{"compound": "Sr3LaAl3TaO12", "space_group": "Cmmm", "method": "r2SCAN", "net spin moment with SOC [μB per formula unit]": 0.95}
{"compound": "monoclinic Ba₄CaO₁₂Pu₃", "space_group": "C2/m", "method": "r²SCAN+U", "net spin moment with SOC [μB per formula unit]": 3.85}
{"compound": "orthorhombic AuCo₂Y₆", "space_group": "Immm", "method": "r2SCAN", "net spin moment with SOC [μB per formula unit]": 0.39}
{"compound": "monoclinic Bi₂PtSr₂", "space_group": "C2/m", "method": "r²SCAN+rVV10", "net spin moment with SOC [μB per formula unit]": 0.23}